Ca3At2I4 (P-1) by r²SCAN-L (remark: doubtful: it includes the strain energy of another functional's geometry) → CaAt₂–CaI₂ mixing energy (P3̄m1 endmembers as reference) 0.683 meV per atom